Crystal	Symmetry	System	Theory	Remark	Result
Cr2Pu3N6	I4/mmm	-	r2SCAN	-	Cr 3d PDOS at EF (states/eV/Cr atom) 0.50; Pu 6d PDOS at EF (states/eV/Pu atom) 0.12; Pu 5f PDOS at EF (states/eV/Pu atom) 0.96; N 2p PDOS at EF (states/eV/N atom) 0.13
C4H6O2N2	P21/c, #14	-	r2SCAN+rVV10	-	per-atom electron population of the occupied N(2p) states 3.7; N 2p-band center vs. VBM (occupied states) -5.03 eV
Li4TbHo3Te8	R-3m, #166	-	r2SCAN+rVV10 shifted to the HSE06 gap	4f levels left out	calculated offset of the absorption onset above the band gap 1.25 eV; absorption threshold for vertical transitions at α = 10 μm⁻¹ 2.88 eV; direct absorption coefficient at 589 nm 0.014 per μm; ideal PCE at 0.5 μm absorber thickness (direct transitions only) 3.9 %
Y2Ti2O5S2	I4/mmm	-	r2SCAN	-	elastic stiffness constant C11 267 GPa; elastic stiffness constant C12 87.8 GPa; elastic stiffness constant C13 100 GPa; elastic stiffness constant C33 183 GPa; elastic stiffness constant C44 50.7 GPa; elastic stiffness constant C66 112 GPa
RaSrEuSbO6	C2/c, #15	-	r2SCAN	-	closest Sb–O contact distance 1.99 Å; closest Eu–O contact distance 2.27 Å; closest Sr–O contact distance 2.64 Å; closest Ra–O contact distance 2.89 Å
Ru3Sn2S2	R-3m	-	r2SCAN	-	closest Ru–S contact distance 2.31 Å; closest Ru–Sn contact distance 2.77 Å
MgAg4Sn	Cmmm, #65	-	r2SCAN	-	Vzz at the Mg nucleus -0.29 ×10²¹ V/m²; Mg quadrupolar asymmetry parameter ηQ 0.47; abs(CQ) for Mg 1.41 MHz; highest NQR transition frequency for Mg 0.406 MHz; Vzz at the Sn nucleus 7.14 ×10²¹ V/m²; Sn quadrupolar asymmetry parameter ηQ 0.02
Sc4AsPSe2	P2/m, #10	-	r2SCAN	-	real part of the dielectric function at 633 nm 5.6; ε″(633 nm) 5.3
CaMg2Ga	Cmcm, #63	-	r2SCAN	-	abs(CQ) for Mg 1.95 MHz; highest NQR transition frequency for Mg 0.534 MHz; Vzz at the Ga nucleus -2.54 ×10²¹ V/m²; Ga quadrupolar asymmetry parameter ηQ 0.73; abs(CQ) for Ga 10.5 MHz; highest NQR transition frequency for Ga 5.70 MHz
Eu5Si3H	I422, #97	151Eu Mössbauer parameters	r2SCAN	-	average isomer shift relative to EuF3 -7.2 mm/s
Y6Ir5Pd	Immm, #71	-	r2SCAN	-	λ_dip (reflectance) 440 nm; reflectivity at the dip 33 %
La6YAg2	C2/m, #12	-	r2SCAN	-	elastic shear modulus 16.4 GPa; Young's modulus (Y) 42.4 GPa; Poisson's ratio (μ) 0.29; calculated density 6.42 g/cm³; bulk modulus under hydrostatic loading 33.7 GPa; universal anisotropy index A^U 0.12